First-principles data

Compound & Case & Functional & Remark & ²⁷Al quadrupolar coupling constant [MHz] & EFG asymmetry parameter η \\
\hline
corundum (Al2O3) & point defect W_i, charge +1, spin 1/2, about Ci symmetry, nucleus: Al with 6 O at 1.83 to 1.98 Å, 3.68 Å from the atom with the most spin, mean of 2 alike & hybrid DFT (HSE06) & the sign means little, as η is near 1 & -2.98 & 0.95 \\